Formula & Space group & Case & Theory & Remark & Result \\
\hline
monoclinic BiScNa$_2$Se$_2$S$_2$ & P2/m & - & HSE06 & - & calculated smallest direct gap 2.688 eV; hole mass (harmonic mean over directions) 0.417 m_e \\
ZrTiPd2Si2 & R3m & - & r2SCAN+rVV10 & - & volume 17.6 Å³/atom \\
tetragonal TaPb$_2$ScO$_6$ & P4/mmm & at 16 gigapascals & r²SCAN & - & lattice constant a 3.959 Å; lattice constant c 7.967 Å; density 9.792 g/cm³; mean distance to the nearest neighbour 2.098 Å; shortest distance from Pb to its first shell of neighbours 2.650 Å; longest distance from Pb to its first shell of neighbours 2.975 Å \\
tetragonal Ni$_2$NpGe$_2$ & P4/mmm & uniaxial strain ε = +1.5% along [001] & PBEsol & doubtful: the reference from which the result counts may be unsound & energy relative to the unstrained cell 0.398 meV/atom \\